Simulation summary

cubic Mg4Pt4ZnIn3 (space group P-43m, No. 215) | vdW-DF-cx | calculated band gap: 0.00 eV